W(110) (clean surface), reaction Hf(MeCp)2Me(OMe) → Hf(MeCp)2(OMe)* + Me* (Hf(MeCp)2Me(OMe) = methoxo(methyl)bis(methylcyclopentadienyl)hafnium) at a full inhibitor layer of butylphosphonic acid (bound by BuPO3H2 → PC4H10O3* + ½ H2; 5.4 per nm²), 1.48 nm² cell, gas at 10 Pa; transition-state theory on r2SCAN+rVV10 (remark: not checked against measurements; a surface atom is drawn up, over an unknown barrier; from a constrained structure, not a true saddle; its electronic state is in doubt; the final products' energy is unknown; the inhibitors move aside, over an unknown barrier; with estimated vibrations); common logarithm of the net per-site reaction rate in s⁻¹ at 150 °C, competition from other reactions ignored: -139.7; common logarithm of the net per-site reaction rate in s⁻¹ at 250 °C, competition from other reactions ignored: -114.0; common logarithm of the net per-site reaction rate in s⁻¹ at 350 °C, competition from other reactions ignored: -96.5
low-density amorphous InGaZnO₄ (5.24 g/cm³), O atom (of a hydroxyl; neighbours Zn at 1.91 Å (which has 4 O), Zn at 2.03 Å (4 O); H at 1.005 Å; 1.0 Å from the defect) at interstitial H (charge -1; as a hydroxyl; nearest metals Zn at 2.4 Å, Zn at 2.4 Å, Ga at 2.6 Å, In at 2.9 Å and In at 3.5 Å); LAK on r2SCAN geometries (remark: such values missed their lab check; a learned potential made the glass; it may ionize in a larger cell; metals trap two of the electrons, and in HSE06 such forms are almost never as stable as charge +1); ¹⁷O quadrupole coupling C_Q (eQV_zz/h): 4.58 MHz; EFG asymmetry parameter η: 0.75
gas-phase reaction Al(CH3CH(CH3)O)Cl2 → AlCl2 + CH3CH(CH3)O; rev-vdW-DF2//PBE0-D3(BJ) (remark: not checked against measurements); enthalpy of reaction at 298 K: 443.7 kJ/mol
the gas-phase reaction WCp2H2 + H2O → WCpH2(OH) + CpH; ωB97M-V//PBE0-D3(BJ) (remark: not checked against measurements); enthalpy of reaction at 298 K: 146.0 kJ/mol; ΔG_rxn at 298 K and 1 bar: 129 kJ/mol; ΔG_rxn at 500 K and 1 bar: 117 kJ/mol; ΔG_rxn at 700 K and 1 bar: 105 kJ/mol
gas-phase reaction [AlMe2(SH)]2 → 2 AlMe2(SH); ωB97M-V//PBE0-D3(BJ) (remark: not checked against measurements); dissociation enthalpy ΔH at 298 K: 155.0 kJ/mol; ΔG_rxn at 298 K and 1 bar: 92 kJ/mol; ΔG_rxn at 500 K and 1 bar: 50 kJ/mol; ΔG_rxn at 700 K and 1 bar: 9 kJ/mol
aqueous cleavage of the Si-O bond of Si(OH)3-OSi(OH)3 (a cluster model of SiO2) by water (helped by acetic acid), 3 further explicit waters, etchant at 1 mol/L, associative path; ωB97M-V/SMD//B3LYP-D4 (remark: this method missed its lab check; in ωB97M-V/SMD it lies below a neighboring minimum, so is no barrier from that side); G_rel of the 3rd TS (Si-O bond-breaking step, T = 25 °C, zero at isolated reactants): 67.0 kJ/mol
Ru(EtCp)2 adsorbed on TiN(111), with a full layer of NH in the places of the next N, coverage 0.68 per nm², intact; r2SCAN+rVV10 (remark: an idealized termination); slab deformation energy: 0.02 eV; energy cost of distorting the adsorbate from its free geometry to its adsorbed geometry: 0.01 eV; interaction term of the adsorption energy, with adsorbate and surface in their deformed geometries: -0.95 eV; dispersion component of the adsorption energy from the nonlocal correlation functional: -0.69 eV
sp²-bonded amorphous BN, one Ar atom, at one cell's bottleneck, in a ring of 8 B and 8 N atoms, centred 1.28 Å from the nearest atom of the undisturbed glass, closest contact Ar to B 2.43 Å; r2SCAN on r2SCAN+rVV10 geometries (remark: not checked against measurements; the glass is a bond-switching model; bonds of the glass change); energy barrier for permeation from the gas phase to the highest saddle point on the most favourable path through the glass: 3.70 eV; migration barrier from the lowest-energy site to the highest saddle point on the most favorable path through the glass: 3.71 eV
loss of one Cl atom from adsorbed AlHCl₂ to the Cu(111) surface, leaving AlHCl* and Cl*; harmonic transition-state theory on optB88-vdW//rev-vdW-DF2 (remark: the same calculation in rev-vdW-DF2 missed its lab check on barriers); log10 of the forward rate constant in s⁻¹ at 200 °C: 8.3; log10 of the forward rate constant in s⁻¹ at 300 °C: 9.0; log10 of the forward rate constant in s⁻¹ at 400 °C: 9.5; log10(k_rev/s⁻¹) at 300 °C, per site at unit coverages: 12.0; log10 of the reactive sticking probability at 300 °C: 0.0
gaseous SnH(NH2), name: amidohydridotin; ωB97M-V//ωB97X-D3(BJ); Sn 5p component of the MO emptied upon vertical ionization: 47 %; Sn 5s component of the MO emptied upon vertical ionization: 25 %; H 1s component of the MO emptied upon vertical ionization: 22 %; rms radius of the orbital vacated by ionization without geometry relaxation: 1.8 angstrom
bare Ru(0001), reaction Hf(NMe2)4 → Hf(NMe2)3* + NMe2* (Hf(NMe2)4 = tetrakis(dimethylamido)hafnium) at a full inhibitor layer of butylphosphonic acid (bound by BuPO3H2 → PC4H10O3* + ½ H2; 5.7 per nm²), 1.57 nm² cell, gas at 10 Pa; transition-state theory on optB88-vdW//r2SCAN+rVV10 (remark: not checked against measurements; a structure isn't fully relaxed; a surface atom is drawn up, over an unknown barrier; from a constrained structure, not a true saddle; the final products' energy is unknown; the reference layer relaxed to a lower form; with estimated vibrations); common logarithm of the net per-site reaction rate in s⁻¹ at 150 °C, competition from other reactions ignored: -67.1; common logarithm of the net per-site reaction rate in s⁻¹ at 250 °C, competition from other reactions ignored: -55.6; common logarithm of the net per-site reaction rate in s⁻¹ at 350 °C, competition from other reactions ignored: -47.7
solid Al2(dmae)2Cl4, molecular crystal, space group P21/c, 2 formula units per primitive cell, hypothetical packing copied from the Ga analogue; rev-vdW-DF2; average Al–Cl bond length: 2.193 angstrom; average Al–O bond length: 1.864 angstrom; average Al–N bond length: 2.077 angstrom; minimum intermolecular H–H distance: 2.04 angstrom; intermolecular d_min(Cl···H): 2.72 angstrom; intermolecular d_min(C···H): 2.95 angstrom
bare Si(100), with buckled dimers (p(2×2)), C atom (bonded to 3 H and C; one of 3 alike) of intact adsorbed tBuNH2, coverage 0.85 per nm²; r2SCAN on r2SCAN+rVV10 geometries; ground-state QTAIM charge of C: 0.03 e; net Bader charge of the core-ionized carbon atom, core-hole charge included: -1.15 e; ΔN_Bader of the adsorbate (core-hole state minus ground state, overestimates charge transfer): 0.16; spread of the C 1s initial-state shifts across like atoms (highest minus lowest): 0.35 eV
bare Ir(111) slab, N atom (in C6H18N3Si; bonded to 2 C and Si) of reacted SiH(NMe2)3 (split into C6H18N3Si (on Ir) and H (on Ir)), coverage 0.98 per nm²; r2SCAN ΔSCF on r2SCAN+rVV10 geometries (remark: not checked against measurements; other products may be lower); initial-state part of the N 1s shift (relative to N bonded to 2 C and Si in gaseous SiH(NMe2)3, after adding the adsorbate-free surface's work function): 2.06 eV
beta-carborundum, Ge on the C site (Ge(C)); r2SCAN with HSE06 band edges (remark: such peaks were too low in GaN); free-to-bound emission peak (radiative electron capture, initial q = +1): 1.27 eV
cubic metallic silver (Ag) (space group Fm3̄m, no. 225), glide on (111) with slip vector 1/6[112̄], beside an intrinsic fault, as in twinning; r²SCAN; Burgers vector magnitude of the slip: 1.676 angstrom